Computed values

We ran r2SCAN on a (10$\bar{1}$1) slab of rhombohedral CuPt$_{4}$ (space group #166) (film 7.1 angstroms in thickness) and found that its DOS within ~0.2 eV of E$_{F}$ is 1.409 states/eV per atom.
We ran r2SCAN on a (110) slab of monoclinic Ga$_{6}$ZnCa$_{2}$ (space group #12) (film 15.1 angstroms in thickness) and found that its DOS within ~0.2 eV of E$_{F}$ is 0.328 states/eV per atom.
We ran optPBE-vdW on tetragonal GaNi$_{7}$P$_{2}$ (space group #139) and found that its DOS within ~0.2 eV of E$_{F}$ is 0.534 states/eV per atom.
When a (110) slab of tetragonal Al$_{2}$PdMn (space group #123) (film 8.0 angstroms in thickness) is calculated with r2SCAN, the DOS within ~0.2 eV of E$_{F}$ is 0.400 states/eV per atom, the spin polarization P close to the Fermi level is -37.09 % and the largest local spin magnetic moment μ$_{spin}$ is 3.405 μB.
When the (110) surface of Ga8Sn (space group I4/mmm) (12.3 Å film) is calculated with r2SCAN, the DOS within ~0.2 eV of E$_{F}$ is 0.380 states/eV per atom.
We ran HSE03 on a (100) slab of orthorhombic Ti$_{5}$Te (space group #65) (film 6.0 angstroms in thickness) and found that its DOS within ~0.2 eV of E$_{F}$ is 1.007 states/eV per atom.
We ran HSEsol on the (100) surface of FeRhCu2 (space group I-4m2) (5.5 Å film) and found that its DOS within ~0.2 eV of E$_{F}$ is 0.315 states/eV per atom, its spin polarization P close to the Fermi level is -19.90 % and its largest local spin magnetic moment μ$_{spin}$ is 3.583 μB.
We ran r2SCAN+SOC on BaMg2Ag2Ga2 (space group R-3m) and found that its DOS within ~0.2 eV of E$_{F}$ is 0.526 states/eV per atom.